{"compound": "TaMo2S5Te", "space_group": "P3m1", "method": "r²SCAN+D3(BJ)", "electronic DOS in a window of about ±0.2 eV centered on the Fermi energy [states/eV per atom]": 0.273, "Voigt–Reuss–Hill shear modulus [GPa]": 37.33, "aggregate Young's modulus Y (VRH) [GPa]": 91.79, "elastic tensor component C11 [GPa]": 207.4, "elastic tensor component C12 [GPa]": 57.16, "elastic tensor component C13 [GPa]": 13.20}
{"compound": "UBi2O6", "space_group": "P-3m1", "system": "+2% biaxial strain in the (0001) plane", "method": "DFT-r2SCAN", "out-of-plane strain ε_⊥ for the (0001) orientation [%]": -2.013}
{"compound": "SrFe7O12", "space_group": "Im-3", "method": "DFT-PBEsol", "average volume per atom [Å³ per atom]": 9.1}
{"compound": "NbFeIrNi", "space_group": "Pmmm", "system": "-3% biaxial strain in the (001) plane", "method": "DFT-PBEsol", "length of lattice vector a [Å]": 3.580, "b [Å]": 3.610, "c-axis length [Å]": 3.887, "D_calc [g cm⁻³]": 13.21, "average nearest-neighbor distance [Å]": 2.542, "distance from nickel to the closest atom in its first coordination shell [Å]": 2.542}
{"compound": "Mn5Co6Si", "space_group": "Immm", "method": "MACE-MPA-0 (machine-learned potential)", "bulk modulus B_0 [GPa]": 175}
{"compound": "AuS2I", "space_group": "C2221", "method": "HSE06+D3", "theoretical bandgap [eV]": 1.22}
{"compound": "Ge2SeTe", "space_group": "Pmn21", "method": "GLLB-SC", "orientationally averaged effective hole mass (harmonic average) [mₑ]": 0.248}
{"compound": "Sn4Pb", "space_group": "P-3m1", "method": "DFT-r2SCAN", "formation energy from the elements [eV per atom]": 0.19}
{"compound": "TaSb", "space_group": "P213", "system": "on the lattice of ScSb", "method": "rev-vdW-DF2", "electronic DOS in a window of about ±0.2 eV centered on the Fermi energy [states/eV per atom]": 0.954}
{"compound": "BaSiCl6", "space_group": "Fm-3m", "method": "RS-DDH", "theoretical minimum direct band gap [eV]": 6.402}
{"compound": "BaSrCa2P2O", "space_group": "I4mm", "method": "DFT-PBEsol", "orientationally averaged effective hole mass (harmonic average) [mₑ]": 0.279, "Voigt–Reuss–Hill shear modulus [GPa]": 38.10, "aggregate Young's modulus Y (VRH) [GPa]": 93.43, "elastic tensor component C11 [GPa]": 123.4, "elastic tensor component C12 [GPa]": 31.22}
{"compound": "YZnAl", "space_group": "P63/mmc", "system": "-3.6% biaxial strain in the (0001) plane", "method": "DFT (LDA)", "theoretical bandgap [eV]": 0.00}
{"compound": "CH3N3O2Se", "space_group": "P-1", "system": "at 2 GPa", "method": "PET-OMat-S+D3(BJ) (machine-learned potential)", "lowest zone-center optical phonon frequency (negative if imaginary) [1/cm]": 60.99}
{"compound": "NbReSe4", "space_group": "Pm", "method": "r²SCAN+D3(BJ)", "average volume per atom [Å³ per atom]": 20.8}
{"compound": "Al2SSe2", "space_group": "Cc", "system": "-0.5% uniaxial strain along [001]", "method": "MACE-MPA-0 (machine-learned potential)", "energy difference ΔE with respect to the unstrained lattice [meV per atom]": 0.130, "longitudinal stress in uniaxial tension (+) or compression (−) [GPa]": -0.333}
{"compound": "Pt6GeSi2", "space_group": "Fmmm", "system": "+1.6% biaxial strain in the (001) plane", "method": "DFT-PBEsol", "electronic DOS in a window of about ±0.2 eV centered on the Fermi energy [states/eV per atom]": 0.260, "energy difference ΔE with respect to the unstrained lattice [meV per atom]": 9.985, "mean in-plane stress σ_∥ (positive = tensile) [GPa]": 6.333}
{"compound": "MgPb3S4", "space_group": "C2/m", "method": "PET-OMat-S (machine-learned potential)", "bulk modulus B_0 [GPa]": 49}
{"compound": "AgAuZnSiS4", "space_group": "I-4", "system": "+2% biaxial strain in the (001) plane, other dimensions held", "method": "B1WC", "theoretical minimum direct band gap [eV]": 1.734}
{"compound": "BaLiBi", "space_group": "P63/mmc", "method": "DFT-PBEsol", "average volume per atom [Å³ per atom]": 32.1}
{"compound": "SiO2", "space_group": "Ama2", "system": "at 16 GPa", "lab value": "SiO2 (amorphous): electron mass = 0.5 m_e (film, tunnelling effective mass, thermally grown thin oxide, Fowler-Nordheim tunnelling)", "method": "DFT-r2SCAN", "electron effective mass m* [mₑ]": 0.49}
{"compound": "ZrCu4Al8", "space_group": "I4/mmm", "method": "DFT-PBEsol", "average volume per atom [Å³ per atom]": 14.4}
{"compound": "NbPt2SSe5", "space_group": "P3m1", "method": "HSE06+D3(BJ)", "remark": "doubtful: it includes the strain energy of another functional's geometry", "formation energy from the elements [eV per atom]": -0.59}
{"compound": "MgCd3SSe3", "space_group": "P3m1", "method": "PET-OMat-S (machine-learned potential)", "lowest zone-center optical phonon frequency (negative if imaginary) [1/cm]": 29.93}
{"compound": "Cu3Bi", "space_group": "P63/mmc", "method": "SCAN", "electronic DOS in a window of about ±0.2 eV centered on the Fermi energy [states/eV per atom]": 0.287}